First-principles data

amorphous ternary oxide containing gallium and zinc in a mole ratio of 1 to 2, O vacancy (charge +2) / r2SCAN meta-GGA (remark: not checked against measurements; a learned potential made the glass; without the cell's charged background, about 0.2 eV higher per unit of positive charge; with the core hole its sign may differ; most sites include a lasting rearrangement of the glass) / ΔBE(O 1s) (initial state, with defect minus without for the same atoms, mean over O at r ≤ 4 Å from the defect, 7-site average) 0.15 eV / initial-state O 1s BE shift (avg. over O within 4 Å of the defect vs. same atoms without it, min. of 7 sites) 0.03 eV / maximum over 7 defect sites of the mean initial-state O 1s core-level binding-energy shift of O atoms within 4 Å of the defect, relative to the same atoms without the defect 0.26 eV